DFT results

compound  symmetry  method  remark  ΔE_f [eV/atom]  measured
chalcopyrite zinc silicon arsenide  I-42d, #122  r2SCAN+D3(BJ)-ATM  -  -0.3  formation enthalpy -92.9 kJ/mol
Au3PS4  P-43m  BLYP  -  0.1  -
CdCN2 (cadmium cyanamide)  R-3m, #166  vdW-DF  -  -0.1  -
Y2Pt3Zn  R-3m, #166  hybrid DFT (HSE06)  -  -1.2  -
Ca4Po3Te  Pm-3m, #221  DFT (LDA)  -  -1.5  -
orthorhombic magnesium germanium nitride  -  DFT (LDA)  doubtful: it includes the strain energy of another functional's geometry  -0.9  -
NaLiCdI4  P2/m, #10  DFT-PBEsol  -  -1.1  -
WAu4  R-3m, #166  hybrid DFT (HSE06)  -  0.2  -
CdZn3TeSSe2  Amm2, #38  DFT-PBEsol  -  -0.5  -
MgHfGa2  P4/mmm  DFT (LDA)  -  -0.4  -
V2RhC  R3m, #160  PET-OMAD-S (machine-learned potential)  -  -0.5  -
HfNb3CN3  Pm-3m, #221  DFT (r2SCAN)  -  -1.3  -
Li2PtO3  C2/m  r2SCAN+D3(BJ)  -  -1.5  -
ordered Hf0.75Ti0.25Se2  P1, #1  DFT-PBEsol  -  -1.1  -
CuPd2Sn  Fm-3m, #225  DFT (r2SCAN)  -  -0.4  -
Ba2CaSnSeS3  Pm, #6  DFT-PBEsol  -  -1.7  -